Simulation summary

compound & symmetry & case & method & remark & result \\
\hline
Sn₂NaAs₂ & R-3m, no. 166 & r2SCAN-optimized geometry & r2SCAN + spin-orbit coupling + Boltzmann transport with a constant mean free path & the same calculation in r2SCAN missed its lab check; without dispersion, so weakly bound layers or chains may lie too far apart; the mean Hall coefficient's sign depends on the scattering that is assumed; so anisotropic that a polycrystal's value can lie far from the mean & ordinary low-field Hall coefficient RH for B ∥ a at 295 K (negative for electrons) 7.47 ×10⁻¹⁰ m³/C; low-field ordinary RH (295 K, H ∥ c) 2.22 ×10⁻¹⁰ m³/C; low-field ordinary Hall constant at 295 K, averaged over field directions (positive if hole-like) 5.72 ×10⁻¹⁰ m³/C \\
hafnium-doped rocksalt Al₀.₇₅Sc₀.₂₅N, dopant site fraction 12.5%, compensating cation-vacancy site fraction 4.17% & - & unstressed, disorder represented by a single Al₂₈Sc₁₂Hf₆N₄₈ quasirandom cell & DFT (PBEsol) & not checked against measurements & lattice parameter a 4.252 angstrom \\
SiPh(OMe)3 adsorbed on bare TiN(100) & - & associative (non-dissociative) adsorption at 0.56 nm⁻² & r2SCAN+rVV10 & - & length of the shortest adsorbate-to-surface C-Ti bond 2.26 angstrom; length of the shortest adsorbate-to-surface O-Ti bond 2.28 angstrom; largest change in d(C–C) from the free to the adsorbed molecule 0.099 angstrom; largest adsorption-induced change in Si-O bond length 0.045 angstrom; largest adsorption-induced change in C-O bond length 0.020 angstrom \\
bare Mo(110) & - & O atom (in OH; bonded to H, and to 2 Mo of the surface) of reacted MeSO3H (split into CH3OS (on Mo), O (on Mo) and OH (on Mo)), coverage 0.89 per nm² & PBEsol ΔSCF on r2SCAN+rVV10 geometries & its lab check passed, but had no case like this; other products may be lower & O 1s core-level binding energy relative to EF (calibrated against one experimental peak) 531.44 eV \\
interstitial H at the coincidence interface of B20 CoSi(001) with Ta-terminated WC-type TaN(0001) & - & areal solute density 1/1.54 nm⁻², commensurate 8:21 surface cells, θ = 0°, ε(TaN) = -0.5%, -1.5% & r2SCAN meta-GGA & not checked against measurements; an idealized interface, with no sites tried inside the TaN; the host has moments that may be an artifact; the interface was relaxed in a higher electronic state; the conductor would break within itself first & free-surface segregation energy (interstitial, bulk CoSi reference, solute on the CoSi fracture face, negative = binding) -1.26 eV \\
amorphous SiO₂ with an areal OH density of 4.1 groups/nm² & - & reaction O-H* + AlMe2(OiPr) → O-AlMe(OiPr)* + CH4 (first ligand exchange), 1.45 nm² supercell & transition-state theory on ωB97M-V//r2SCAN+rVV10 & r2SCAN+rVV10 missed its lab check on barriers; one patch of a glass that a learned potential made; the reference surface relaxed to a lower form & log10 of the surface reaction rate constant in s⁻¹, starting from the adsorbed state, at 100 °C 1.5; log10 of the surface reaction rate constant in s⁻¹, starting from the adsorbed state, at 200 °C 3.8; log10 of the surface reaction rate constant in s⁻¹, starting from the adsorbed state, at 300 °C 5.3; log10 of the surface reaction rate constant in s⁻¹, starting from the adsorbed state, at 400 °C 6.3 \\
L12 scandium trialuminide & Pm-3m, no. 221 & Li(Sc) & RPBE & not checked against measurements & principal value of the isotropic elastic dipole tensor, P (positive = expansive) -1.4 eV \\
amorphous In-Ga-Zn oxide (In:Ga:Zn = 2:1:2) & - & In atom (bonded to 6 O; 3.84 Å from the defect) at an O vacancy holding one H (charge +1; as H on metal; the missing O was bonded to 3 In and 1 Ga; nearest metals Ga at 1.9 Å, In at 2.2 Å, In at 2.4 Å, In at 2.5 Å and Ga at 3.4 Å) & LAK on r2SCAN geometries & such values missed their lab check, which had only other elements; a learned potential made the glass & ¹¹⁵In quadrupolar coupling constant C_Q 196 MHz \\
amorphous In-Ga-Zn oxide (In:Ga:Zn = 1:1:4) & - & Ga atom (bonded to 4 O at 1.81 to 1.87 Å) (the lower in coupling of 2 such), defect-free, quenched sample 3 & r2SCAN with semicore states & such values missed their lab check; a learned potential made the glass & gallium-71 quadrupolar coupling C_Q -12.3 MHz \\
antipolar Pbca phase of ZrO₂ with Ni substituted on 9.38% of the cation sites and 4.69% of the O sites vacant for charge compensation & - & unstressed, disorder represented by a single Zr₂₉Ni₃O₆₁ quasirandom cell & HSE06 on r2SCAN+rVV10 geometries & not checked against measurements & energy referenced to the polar Pca21 structure -12.0 meV per formula unit \\
clean copper (111) surface & - & reaction PhCOOH → C7H5O2* + H* (by C-H scission; PhCOOH = benzoic acid), 0.88 nm² surface unit cell, gas-phase pressure of 10 Pa & transition-state theory on rev-vdW-DF2//r2SCAN+rVV10 & this method missed its lab check on sticking probabilities; assumes that the H is carried off; with estimated vibrations & base-10 logarithm of the per-site net rate in s⁻¹ at 150 °C, assuming no competing reactions -10.5; base-10 logarithm of the per-site net rate in s⁻¹ at 250 °C, assuming no competing reactions -8.6; base-10 logarithm of the per-site net rate in s⁻¹ at 350 °C, assuming no competing reactions -7.2; base-10 logarithm of the per-site net rate in s⁻¹ at 450 °C, assuming no competing reactions -6.2 \\
the gas-phase dissociative ionization e⁻ + ZnFI → ZnF + I⁺ + 2 e⁻ & - & - & B2GP-PLYP-D3(BJ)//ωB97X-D3(BJ) & not checked against measurements & Eth (thermochemical, 0 K) 13.48 eV \\
the gas-phase dissociation WOBr⁻ → WBr⁻ + O & - & - & ωB97M-V//ωB97X-D3(BJ) & not checked against measurements; a ground state's spin is unsure & dissociation energy at 0 K 7.68 eV \\
Ta(CH₃)(NH₃)Cl₂* + CH₃* formation from Ta(CH₃)₂(NH₃)Cl₂* on the (10-11) plane of ε-TaN with a terminating N layer & - & - & optB88-vdW//rev-vdW-DF2 & this method puts whole depositions too far uphill & surface reaction energy ΔE, each adsorbate in its own cell -0.64 eV \\
a-Al₂O₃ & - & one H2 molecule, most stable location in one simulation box, center-to-nearest-atom distance in undisturbed glass: 2.56 Å, shortest contact: H···O 2.28 Å & r2SCAN on r2SCAN+rVV10 geometries & not checked against measurements; a learned potential made the glass & incorporation energy relative to the isolated gas species (negative if bound) 0.20 eV \\
N vacancy close to the SiO₂/GaN interface for the two polar orientations of GaN & - & 1.3 Å into the GaN from interface 1, the Ga face, (0001), of GaN against SiO2, at a site bonded to 4 Ga, Fermi level at the VBM of GaN, against N2 molecules & HISS & one site in one model; the defect moves or rebonds away from this site; includes a wider rearrangement of the stack; not checked against measurements & E_form(q = 0) 3.30 eV; E_form(q = -1) 6.85 eV \\
gaseous BBr & - & name: boron monobromide & binary-encounter-Bethe (BEB) theory on Hartree-Fock orbitals with an ωB97M-V threshold & not checked against measurements & total electron ionization cross section at 10 eV 0.0104 Å²; total electron ionization cross section at 12 eV 0.337 Å²; total electron ionization cross section at 15 eV 1.24 Å²; total electron ionization cross section at 20 eV 2.77 Å²; total electron ionization cross section at 30 eV 4.59 Å²; total electron ionization cross section at 50 eV 5.81 Å² \\
gaseous Ir(MeCp)(chd) & - & name: (1,3-cyclohexadiene)(methylcyclopentadienyl)iridium & binary-encounter-Bethe (BEB) theory on Hartree-Fock orbitals with an ωB97M-V threshold & not checked against measurements; Hartree-Fock's electronic state may differ from DFT's & total electron ionization cross section at 50 eV 31.9 Å²; total electron ionization cross section at 70 eV 33.6 Å²; total electron ionization cross section at 100 eV 32.7 Å²; total electron ionization cross section at 200 eV 25.9 Å²; total electron ionization cross section at 500 eV 15.2 Å²; total electron ionization cross section at 1000 eV 9.23 Å² \\
fluorine incorporated in place of oxygen in an amorphous In-Zn-O network (In-to-Zn ratio of 1 to 5) & - & site: O, original coordination: 4 Zn (1.96, 1.99, 2.01, 2.09 Å) & r2SCAN meta-GGA & a learned potential made the glass; not checked against measurements; one site in one model; in a larger cell the conduction band may take its electrons; includes a lasting rearrangement of the glass & transition level ε(+1/-1) measured down from the CBM -1.17 eV \\
La on Hf's site in a stack of monoclinic HfO2(010) between TiN(001) electrodes with 3.7 more O per nm² & - & 2.8 Å from the electrode's outer plane at interface 1, at a site bonded to 6 O, 9.4×10¹³ per cm² & r2SCAN meta-GGA & one site in one model & number of electrons the electrode gains from the defect, from Bader analysis -0.24; nearest-neighbour distance of the La atom (La–O) 2.25 angstrom; net Bader charge of the La atom 2.15 e \\
two-atom system of uncharged V and Ru in free space & - & ΔE = E_pair − ΣE_atom, lowest electronic state identified & scalar-relativistic Hartree-Fock & not checked against measurements & energy relative to the separated atoms at R = 0.25 Å 10375.6 eV; energy relative to the separated atoms at R = 0.3 Å 6848.3 eV; energy relative to the separated atoms at R = 0.35 Å 4577.5 eV; energy relative to the separated atoms at R = 0.4 Å 3194.2 eV; energy relative to the separated atoms at R = 0.45 Å 2296.7 eV; energy relative to the separated atoms at R = 0.5 Å 1686.5 eV \\
the gas-phase reaction MnCp(vtms)(CO)2 → MnCp(vtms)(CO) + CO & - & vtms: vinyltrimethylsilane & a collision-limit estimate on ωB97M(2)//PBE0-D3(BJ) & not checked against measurements; the functionals disagree widely; far from the other functionals & log10 of an upper bound on the high-pressure rate constant in s⁻¹ at 200 °C -9.7; log10 of an upper bound on the high-pressure rate constant in s⁻¹ at 300 °C -4.7; log10 of an upper bound on the high-pressure rate constant in s⁻¹ at 400 °C -1.2 \\
fivefold site of GaF₃(01-12) & - & reaction Ga(NH3)* + NH3(g) → Ga(NH3)2* at a top Ga atom (originally bonded to 5 F), 2.01 nm² supercell & HSE06-D3(BJ)//r2SCAN+rVV10 & not checked against measurements; a state may be metastable & ΔE of ligand uptake -0.23 eV \\
AlCl2I* → AlClI* + Cl* on the Al-terminated Al3Ta(110) surface & - & - & harmonic transition-state theory on RPBE//rev-vdW-DF2 & - & log10 kf(200 °C) in s⁻¹ 9.2; log10 kf(300 °C) in s⁻¹ 9.9; log10 kf(400 °C) in s⁻¹ 10.4; log₁₀(k_−1/s⁻¹), reverse step, per site with θ = 1 for each reacting adsorbate, T = 300 °C 12.2; reactive sticking coefficient at 300 °C (log10) 0.0 \\